Compound  Space group  Functional  Result
C₁₀H₈Cl₂N₂S₂Sn  C2/c  r²SCAN+rVV10  average volume of nitrogen atoms by Bader partitioning 13.6 Å3; average volume of hydrogen atoms by Bader partitioning 6.3 Å3; average volume of tin atoms by Bader partitioning 13.3 Å3; average volume of carbon atoms by Bader partitioning 10.4 Å3; average volume of sulfur atoms by Bader partitioning 30.3 Å3; average volume of chlorine atoms by Bader partitioning 33.0 Å3
LaIrF6  P-31c  r²SCAN  average volume of lanthanum atoms by Bader partitioning 19.5 Å3; average volume of iridium atoms by Bader partitioning 14.0 Å3; average volume of fluorine atoms by Bader partitioning 15.4 Å3
SnCoLa₃  P1̄  r²SCAN  average volume of lanthanum atoms by Bader partitioning 28.8 Å3; average volume of cobalt atoms by Bader partitioning 19.4 Å3; average volume of tin atoms by Bader partitioning 39.0 Å3
Zn₃AgPt₄La₂  P4̄m2  r²SCAN  average volume of lanthanum atoms by Bader partitioning 21.1 Å3; average volume of platinum atoms by Bader partitioning 23.5 Å3; average volume of silver atoms by Bader partitioning 19.0 Å3; average volume of zinc atoms by Bader partitioning 13.4 Å3
Sm₂ZnS₂O₁₄Te₂  P1̄  r²SCAN  average volume of samarium atoms by Bader partitioning 15.1 Å3; average volume of zinc atoms by Bader partitioning 8.5 Å3; average volume of tellurium atoms by Bader partitioning 19.4 Å3; average volume of sulfur atoms by Bader partitioning 3.5 Å3; average volume of oxygen atoms by Bader partitioning 15.1 Å3
UCs₄Se₄  I4̄2m  r²SCAN+rVV10  average volume of cesium atoms by Bader partitioning 41.5 Å3; average volume of uranium atoms by Bader partitioning 23.5 Å3; average volume of selenium atoms by Bader partitioning 49.3 Å3
YCuSn  P63/mmc  r²SCAN  average volume of yttrium atoms by Bader partitioning 16.6 Å3; average volume of copper atoms by Bader partitioning 18.7 Å3; average volume of tin atoms by Bader partitioning 30.4 Å3
AgLiNa₂I₄  Pmn2₁  r²SCAN+rVV10  average volume of sodium atoms by Bader partitioning 11.1 Å3; average volume of lithium atoms by Bader partitioning 4.1 Å3; average volume of silver atoms by Bader partitioning 25.7 Å3; average volume of iodine atoms by Bader partitioning 59.6 Å3